Simulation summary

Task: estimate the r²SCAN+rVV10 result for C7H3Cl2NO (space group P-1).
Answer: mean electron effective mass 2.50 m_e

Q: What does r²SCAN+rVV10 give for Ag1 F1 O3 S1 (space group C2/m)?
A: The mean electron effective mass is 0.56 m_e.

Q: What does r²SCAN+rVV10 give for H2 I4 Pr1 Tb1 (space group P-6m2)?
A: The mean electron effective mass is 1.10 m_e.

Q: What does r²SCAN+rVV10 give for monoclinic TlGaSe2 (space group C2/c)?
A: The mean electron effective mass is 0.37 m_e.

Q: What does DFT (r2SCAN) give for Cu1 F6 Li2 Na1 (space group R3)?
A: The mean electron effective mass is 22.00 m_e.

Task: estimate the r²SCAN+U result for Cr1 F6 Na1 (space group Pnma).
Answer: mean electron effective mass 9.80 m_e

Task: estimate the r²SCAN+U result for Cl11 Nb3 Tl1 V1 (space group Pnma).
Answer: mean electron effective mass 47.00 m_e

Task: estimate the r²SCAN+rVV10 result for O2 Rh1 Tl1 (space group P2_1/m).
Answer: mean electron effective mass 0.35 m_e

Task: estimate the DFT (r2SCAN) result for Cd1 Np4 O12 (space group P-1).
Answer: mean electron effective mass 5.40 m_e

Task: estimate the r²SCAN+rVV10 result for C18H15CrNO3 (space group P-1).
Answer: mean electron effective mass 7.10 m_e

Task: estimate the r²SCAN+rVV10 result for F6 O8 Rb1 (space group P-1).
Answer: mean electron effective mass 5.20 m_e

Task: estimate the r²SCAN+rVV10 result for RbH2Cl (space group Pmmn).
Answer: mean electron effective mass 0.86 m_e

Q: What does r²SCAN+rVV10 give for H1 O3 Te1 (space group Pna2_1)?
A: The mean electron effective mass is 5.30 m_e.

Q: What does DFT (r2SCAN) give for Sr2Pt(OH)8 (space group P21/c)?
A: The mean electron effective mass is 2.70 m_e.

Task: estimate the r²SCAN+rVV10 result for Cs2Se2O5 (space group Cm).
Answer: mean electron effective mass 2.50 m_e

Task: estimate the r²SCAN+rVV10 result for C25H27N3O4 (space group P1).
Answer: mean electron effective mass 10.00 m_e

Task: estimate the DFT (r2SCAN) result for Ca1 Li1 N3 U1 (space group P2_1/m).
Answer: mean electron effective mass 16.00 m_e

Q: What does DFT (r2SCAN) give for Bi1 K1 O8 W2 (space group C2/c)?
A: The mean electron effective mass is 1.60 m_e.

Q: What does r²SCAN+U give for Cl6 Hg2 K1 U1 (space group Fm-3m)?
A: The mean electron effective mass is 19.00 m_e.

Task: estimate the DFT (r2SCAN) result for thortveitite-type Mg2As2O7 (space group C2/m).
Answer: mean electron effective mass 0.43 m_e

Q: What does r²SCAN+U give for Ag2 Al1 Fe1 O4 (space group P-3m1)?
A: The mean electron effective mass is 0.86 m_e.

Q: What does r²SCAN+U give for C1 Co1 O3 (space group R-3c)?
A: The mean electron effective mass is 3.20 m_e.

Task: estimate the r²SCAN+rVV10 result for Fr1 Np1 Te2 (space group P6_3/mmc).
Answer: mean electron effective mass 0.44 m_e

Task: estimate the r²SCAN+rVV10 result for PuBr4 (space group C2/m).
Answer: mean electron effective mass 22.00 m_e

Task: estimate the r²SCAN+U result for Mo1 O6 Sr2 Y1 (space group C2/m).
Answer: mean electron effective mass 1.10 m_e

Task: estimate the DFT (r2SCAN) result for B12 Ba8 Ga10 O41 (space group P-1).
Answer: mean electron effective mass 0.54 m_e

Task: estimate the DFT (r2SCAN) result for Ti2O(PO4)2·H2O (space group P2_1).
Answer: mean electron effective mass 17.00 m_e

Task: estimate the DFT (r2SCAN) result for B1 K1 Li2 N2 (space group I4/mmm).
Answer: mean electron effective mass 0.51 m_e

Q: What does DFT (r2SCAN) give for F8 Pb2 Sn1 (space group C2/m)?
A: The mean electron effective mass is 0.99 m_e.

Task: estimate the r²SCAN+rVV10 result for BeB2H6 (space group Ibam).
Answer: mean electron effective mass 0.81 m_e

Q: What does r²SCAN+rVV10 give for Cr1 S6 Ta2 (space group C2/m)?
A: The mean electron effective mass is 1.20 m_e.

Q: What does DFT (r2SCAN) give for Ca1 Cu3 O12 Sn4 (space group Im-3)?
A: The mean electron effective mass is 8.20 m_e.